Calculated properties

Q: What does r2SCAN on HSE06 geometries give for the O-Se pair (O_As–Se_As) in ZB GaAs (charge +1, spin 1/2, about Cs symmetry, nucleus: As with 4 Ga at 2.44 to 2.46 Å, 2.46 Å from the atom with the most spin, mean of 2 alike) (remark: this charge is never the stable one)?
A: The quadrupole coupling eQVzz/h of ⁷⁵As is 27.0 MHz and the net spin on the atom (in its Voronoi cell) is 0.083 electrons.